Simulation summary

compound & functional & remark & result \\
\hline
AgInO$_2$(01-12) [R-3m] with a TbMg(100) [Pm-3m] overlayer & r²SCAN+rVV10 & this method failed a lab check: work of separation & work per unit area to separate the interface into two free surfaces 4.76 J/m2 \\
GeO$_2$(110) [P4$_2$/mnm] with a KTaO$_3$(110) [Pm-3m] overlayer & r²SCAN+rVV10 & - & work per unit area to separate the interface into two free surfaces 0.61 J/m2; minimum interfacial distance 1.86 Å; interface dipole -1.45 eV \\
CdSnP$_2$(110) [I-42d] with an InGaP$_2$(112) [P-4m2] [zincblende (110)] overlayer, coincidence cell 3 & r²SCAN+rVV10 & - & reversible work per unit area to separate the interface into two free surfaces 1.68 J/m2; minimum distance across the interface 2.36 Å; interface dipole 0.01 eV \\
MnAl(001) [P4/mmm] with a LaCd(100) [Pm-3m] overlayer & r²SCAN+rVV10 & - & work per unit area to separate the interface into two free surfaces 2.52 J/m2; minimum interfacial distance 2.78 Å; Φ(LaCd) − Φ(MnAl) 0.07 eV \\
Bi$_2$Te$_3$(0001) [R-3m] with a BaTiO$_3$(11-20) [R3m] overlayer & r²SCAN+rVV10 & - & work per unit area to separate the interface into two free surfaces 0.33 J/m2; minimum interfacial distance 3.20 Å; interface dipole -0.10 eV \\
Bi$_2$SiO$_5$(110) [Cmc2$_1$] with a Pd(100) [Fm-3m] overlayer & r²SCAN+rVV10 & this method failed a lab check: work of separation & work per unit area to separate the interface into two free surfaces 1.25 J/m2 \\
YVO$_4$(100) [I4$_1$/amd] with a GdVO$_4$(100) [I4$_1$/amd] overlayer & r²SCAN+rVV10 & - & work per unit area to separate the interface into two free surfaces 1.58 J/m2; minimum interfacial distance 2.30 Å; interface dipole -0.08 eV \\
P21/c Ca3WO6(10-1) on F-43m CdTe(110) & r²SCAN+rVV10 & - & work per unit area to separate the interface into two free surfaces 0.53 J/m2; minimum interfacial distance 2.21 Å; interface dipole -0.75 eV \\